α-Al2O3 (R-3c), Zr substituting for Al next to C substituting for Al, charge +1, spin 1/2, about C3 symmetry, nucleus: Al with 6 O at 1.77 to 2.21 Å, 3.0 Å from the atom with the most spin, mean of 3 alike; HSE06 (remark: this charge is never the stable one; the isotropic part lacks core polarization); ²⁷Al isotropic hyperfine coupling constant: 6.30 MHz; ²⁷Al anisotropic hyperfine constant b (A∥ = a + 2b): 1.12 MHz
wurtzite AlN (P63mc), Cr on Al's site, charge 0, spin 3/2, about Cs symmetry, nucleus: Al with 4 N at 1.88 to 1.90 Å, 3.03 Å from the atom with the most spin, mean of 2 alike; HSE06 (remark: the isotropic part lacks core polarization); ²⁷Al isotropic hyperfine coupling constant: 3.76 MHz; ²⁷Al anisotropic hyperfine constant b (A∥ = a + 2b): 0.79 MHz